DFT results

Crystal & Symmetry & System & Theory & Remark & Result \\
\hline
free pair of neutral carbon and yttrium atoms & - & lowest-lying state found, measured from the free-atom dissociation limit & scalar-relativistic MP2 & not checked against measurements & potential energy of interaction with the atoms 0.4 Å apart 968.6 eV; potential energy of interaction with the atoms 0.45 Å apart 701.4 eV; potential energy of interaction with the atoms 0.5 Å apart 520.9 eV; potential energy of interaction with the atoms 0.6 Å apart 304.5 eV; potential energy of interaction with the atoms 0.7 Å apart 183.6 eV; potential energy of interaction with the atoms 0.8 Å apart 109.7 eV \\
clean surface of Al$_2$O$_3$ in the amorphous phase & - & Al atom (in C2H6Al; bonded to 2 C, and to 2 O of the surface) of reacted AlMe3 (split into C2H6Al (on Al and O) and CH3 (on Al)), surface coverage 0.90 nm⁻² & r2SCAN ΔSCF on r2SCAN+rVV10 geometries & its lab check passed, but had no case like this; one small patch, and a learned potential made the glass; its calibration, in a metal, may not carry over; other products may be lower & Al 2p3/2 core-level binding energy (CLBE, from the surface's pre-adsorption vacuum level, aligned to one measured peak) 80.04 eV \\
gas-phase protolysis Ru(C2H5)Cp(CO)2 + HCOOH → Ru(HCOO)Cp(CO)2 + C2H6 & - & - & PBE0-D3(BJ)//ωB97X-D3(BJ) & the same calculation in ωB97M-V missed its lab check on activation energies; one step's saddle wasn't found in DFT & singlet TS enthalpy at 298 K with respect to the isolated reactants (step 1 of 2) 100.2 kJ/mol \\
AlN (aluminum nitride) & - & vacancy–Mg defect pair (VN–MgAl), charge 0, atom: Mg with 3 N at 2.01 to 2.03 Å, part of the defect & r2SCAN & the vacancy's electrons may be shared out unevenly & QTAIM atomic charge of Mg in the ground state 1.58 e \\
GaAs (gallium arsenide) & - & Cr in an interstitial position ($\mathrm{Cr_{i}}$) & DD-RSH-CAM & a lower state may be missing; spin-orbit coupling matters here, and is left out; less sure for a partly filled d or f shell; a charge may not be stable; this method missed its lab check & (2+/+) charge transition level above the VBM 0.10 eV; (2+/+) charge transition level below the CBM 1.47 eV \\
gaseous Sc(vinyl)Cl2 & - & name: dichloro(vinyl)scandium & PBE0-D3(BJ)//ωB97X-D3(BJ) & not checked against measurements & vertical IE 10.10 eV; adiabatic IE with rearrangement upon ionization 8.93 eV; EA_vert 0.89 eV; adiabatic electron affinity EA_ad (anion undergoes rearrangement) 1.26 eV; anion vertical detachment energy (after anion rearrangement) 1.66 eV \\
Ru (ruthenium) & P6$_3$/mmc & [1-210] step (for a miscut toward (10-10)) on the (10-11) surface, (20-21) vicinal slab, no reconstruction, step height 1 layer, terrace width 8.5 Å, short first interlayer spacing on the terrace, second-lowest-energy step-edge termination (PBEsol), minimum coordination number 6 at Ru, evaluated at the Ru site of coordination number 6 within 3.15 Å & PBEsol & - & displacement u$_⊥$ from the bulk lattice site (normal to the vicinal plane, positive outwards) -0.15 Å; average change from bulk in the lengths of bonds to neighboring atoms -2.7 %; centre of gravity of the occupied d states referenced to the Fermi energy -2.33 eV \\
2H-WSe2 & P63/mmc & N on Se's site next to Ta on W's site, 2H polytype, at the measured lattice, charge -1, Cs symmetry, local vibrational mode: the 2nd highest of 4 & PBEsol & - & harmonic wavenumber 574 cm⁻¹ \\
an adlayer of atomic H on Al/Co-terminated CoAl(110) & - & 0.91 nm² cell & optB88-vdW//rev-vdW-DF2 & not checked against measurements & mean energy of formation per adsorbate from H$_2$(g) at 1.1 per nm² -0.68 eV; mean energy of formation per adsorbate from H$_2$(g) at 4.4 per nm² -0.67 eV; mean energy of formation per adsorbate from H$_2$(g) at 6.6 per nm² -0.64 eV; mean energy of formation per adsorbate from H$_2$(g) at 8.8 per nm² -0.62 eV; mean energy of formation per adsorbate from H$_2$(g) at 13.2 per nm² -0.48 eV; mean energy of formation per adsorbate from H$_2$(g) at 15.4 per nm² -0.43 eV \\
dissociative electron ionisation of an isolated IrO(OH) molecule into Ir(OH)⁺, atomic oxygen and 2 outgoing electrons & - & - & B2GP-PLYP-D3(BJ)//ωB97X-D3(BJ) & not checked against measurements & E$_{th}$ (thermochemical, 0 K) 14.88 eV \\
first transition state in the aqueous cleavage of the Si-O bond of Si(OH)3-OTi(OH)3 (a cluster model of a silicate of Ti) by OH⁻ & - & 3 further explicit waters, etchant at 1 mol/L, associative path; at this point: Si-O forms and 2 H transfers & B3LYP-D4/C-PCM & - & Si(central)–O(leaving) bond length 1.670 Å; absolute value of the imaginary frequency 496 cm⁻¹; forming Si–O bond distance 1.797 Å; angle of the bond being formed to the leaving-group bond 94 ° \\
a-InGaZnO$_4$ cooled at a rate of 3 × 10¹² K/s & - & O atom (bonded to 1 In, 1 Ga and 2 Zn; 3.49 Å from the defect) at interstitial H (charge -1; as H on metal; nearest metals In at 1.7 Å, Zn at 2.5 Å, Ga at 2.7 Å, Ga at 2.7 Å and Ga at 3.6 Å) & r2SCAN & not checked against measurements; a learned potential made the glass; usually not the lowest form at this charge; includes a lasting rearrangement of the glass; without the cell's charged background, about 0.2 eV higher per unit of positive charge; with the core hole its sign may differ & O 1s binding energy shift in the initial-state approximation, relative to the O mean in the pristine film 0.71 eV; initial-state chemical shift of the O 1s XPS binding energy from the same atom's defect-free value -0.08 eV \\
gaseous AlCl2(OSiMe3) & - & name: dichloro(trimethylsiloxo)aluminium & B2GP-PLYP-D3(BJ)//ωB97X-D3(BJ) & not checked against measurements & vertical IE 10.44 eV; AIE 9.32 eV; EA (adiabatic) 1.00 eV; anion VDE 2.46 eV \\
β-Si3N4 & P63/m & P on Si's site, in its lowest form at each charge & HSE06 & not checked against measurements & thermodynamic transition level ε(+1/-1) relative to the valence band maximum at a hydrostatic volumetric strain of -1.5% 4.077 eV; thermodynamic transition level ε(+1/-1) relative to the valence band maximum at a hydrostatic volumetric strain of +1.5% 3.955 eV; thermodynamic transition level ε(+1/-1) relative to the valence band maximum under -2% biaxial strain in the (001) plane 4.212 eV; thermodynamic transition level ε(+1/-1) relative to the valence band maximum under +2% biaxial strain in the (001) plane 3.772 eV; thermodynamic transition level (+1/-1) relative to the valence band maximum, uniaxial stress along [100] giving -1% strain, energetically preferred orientation 4.026 eV; thermodynamic transition level (+1/-1) relative to the valence band maximum, uniaxial stress along [100] giving +1% strain, energetically preferred orientation 3.979 eV \\
gaseous MoCl5(OH) & - & name: pentachloro(hydroxo)molybdenum & binary-encounter-Bethe (BEB) theory on Hartree-Fock orbitals with an ωB97M-V threshold & not checked against measurements; Hartree-Fock's electronic state may differ from DFT's & ⟨σ$_{ion}$ v⟩ for Maxwellian electrons at kT_e = 2 eV 2.6e-16 m³/s; ⟨σ$_{ion}$ v⟩ for Maxwellian electrons at kT_e = 3 eV 2.8e-15 m³/s; ⟨σ$_{ion}$ v⟩ for Maxwellian electrons at kT_e = 5 eV 2.2e-14 m³/s; ⟨σ$_{ion}$ v⟩ for Maxwellian electrons at kT_e = 10 eV 1.3e-13 m³/s \\
gaseous IrCp(thf) & - & name: (cyclopentadienyl)(tetrahydrofuran)iridium & ωB97M-V without VV10//ωB97X-D3(BJ) & not checked against measurements; a ground state's spin is unsure & α$_{iso}$ (static, electronic) 21.9 Å3 \\
gas-phase electron-impact dissociative ionization Ga(OH) + e⁻ → OH⁺ + Ga + 2e⁻ & - & - & CCSD(T)//ωB97X-D3(BJ) & not checked against measurements & E$_{th}$ (thermochemical, 0 K) 17.63 eV \\
gaseous SiH2(tBu) & - & name: (tert-butyl)dihydridosilicon & ωB97M-V without VV10//ωB97X-D3(BJ) & - & net dipole moment 0.94 D \\
gaseous SiH2F⁻ & - & singlet, anion of: fluorosilyl radical & ωB97X-D3(BJ) & - & Hirshfeld partial charge on silicon -0.32 e; q$_{Hirshfeld}$ per H atom -0.18 e; Hirshfeld partial charge on fluorine -0.33 e \\
EtOH adsorbed on Si(111), with one CH3 on each top Si atom & - & molecularly adsorbed at 0.87 per nm² & ωB97M-V//r2SCAN+rVV10 & not checked against measurements & adsorption energy, negative when adsorption is favourable -0.25 eV \\
a single Ag adatom on W(110) & - & - & RPBE & the same calculation in r2SCAN+rVV10 missed its lab check on barriers & E$_a$ for hopping along the fast-diffusion direction 0.159 eV \\
CCN on the mixed aluminum/scandium-terminated Al$_3$Sc (111) surface & - & - & rev-vdW-DF2 & this method missed its lab check & formation energy referenced to gas-phase CH$_4$, NH$_3$ and H$_2$ 3.26 eV \\
gaseous TeH(tBu) & - & name: (tert-butyl)hydridotellurium & ωB97M-V//ωB97X-D3(BJ) & - & Te 5p AO contribution to the excess-electron MO (fragmented anion) 94 %; C 2p AO contribution to the excess-electron MO (fragmented anion) 4 %; r$_{rms}$ of the excess-electron orbital (fragmented anion) 1.9 Å \\
Al$_3$Pd$_2$ & P-3m1 & Al randomly substituted for Pd, concentration 15% on the palladium sublattice, 6.0 per 100 sites overall & PBEsol & - & N(E$_F$) 0.22 states/(eV atom) \\
the gas-phase dissociative ionization e⁻ + SiMe(OEt)2 → Si(OEt)2 + CH3⁺ + 2 e⁻ & - & - & PBE0-D3(BJ)//ωB97X-D3(BJ) & not checked against measurements & E$_{th}$ (thermochemical, 0 K) 11.83 eV \\
free pair of neutral phosphorus and argon atoms & - & head-on approach along the lowest potential curve found, at the stated c.m. energy & scalar-relativistic LDA & not checked against measurements & minimum approach distance at an energy of 1000 eV 0.4325 Å; minimum approach distance at an energy of 3000 eV 0.2691 Å \\
TiSi$_2$ (titanium disilicide) & Fddd & bound N–vacancy pair, with the vacancy on the Ti site,, N uptake from NH$_3$ with H$_2$ evolution, at a site bordered by 2 Si, counting the cost of creating the vacancy by moving one Ti to its elemental phase & r2SCAN+rVV10 on rescaled r2SCAN geometries & not checked against measurements & heat of solution without zero-point correction 5.03 eV; impurity solution energy after r2SCAN zero-point correction 4.61 eV \\
amorphous SiO$_2$ film surface with an areal OH density of 4.1/nm² & - & reaction [C2H3O2]* + Ru(dmpd)2 → dmpd* + [C2H3O2]Ru(dmpd) (Ru(dmpd)2 = bis(2,4-dimethylpentadienyl)ruthenium) at a full inhibitor layer of acetic acid (bound by AcOH + OH* → C2H3O2* + H2O; 3.4 per nm²), less one molecule per cell,, surface cell area 1.45 nm², p = 10 Pa & transition-state theory on ωB97M-V//r2SCAN+rVV10 & not checked against measurements; a higher saddle may lie on the way; a lower path may exist; from a constrained structure, not a true saddle; one patch of a glass that a learned potential made; the slab has a lower form; with estimated vibrations & log10 of the surface reaction rate constant relative to the adsorbed state, k in s⁻¹, T = 250 °C -25.9 \\
4H-silicon carbide & - & Co substituting for C (CoC), polytype 4H, site C(k), defect charge -1, Co off-site after relaxation, similar to interstitial + adjacent vacancy, free-carrier scattering excluded, 1E20 defects/cm3 & PBEsol (partly with r2SCAN force constants) + T-matrix and Boltzmann transport & the same calculation in r2SCAN missed its lab check on dopants that give free carriers; the defect's scattering is probably a little low; from a small supercell, whose images affect the defect strongly & lattice thermal conductivity perpendicular to the c axis at 300 K 133 W m-1 K-1; lattice thermal conductivity along the c axis at 300 K 129 W m-1 K-1 \\
amorphous In-Ga-O with In:Ga = 3:1 & - & In atom (with a share of the trapped electrons; neighbours O at 2.07, 2.09, 2.09 and 2.31 Å; nearest metal Ga at 2.79 Å; 1.86 Å from the defect) at an O vacancy (charge 0; the missing O was bonded to 3 In and 1 Ga; nearest metals Ga at 1.6 Å, In at 1.9 Å, In at 2.4 Å, In at 2.5 Å and In at 3.7 Å) & HSE06 on r2SCAN geometries & such values missed their lab check, which had only other elements; a learned potential made the glass & C_Q (e²qQ/h) of ¹¹⁵In 193 MHz; quadrupolar asymmetry parameter η$_Q$ 0.24 \\
disordered RuO$_2$ on Ru(0001) with an OH density of 3.8 nm⁻² (ruthenium native-oxide model) & - & pyridine adsorbed, simulation cell cross-section 1.57 nm² & r2SCAN+rVV10 & not checked against measurements; includes a rearrangement of the surface; one patch of a glass that a learned potential made & molecular ΔE$_{ads}$ (negative for binding) -1.71 eV \\
MoCl$_4$* + Al* -> MoCl$_3$* + AlCl* on Mo (321) & - & - & rev-vdW-DF2 & this method missed its lab check; the barrier may be too low, as DFT didn't follow the whole path; a reactant or product has no intact minimum & activation energy relative to the separately adsorbed reactants 0.71 eV \\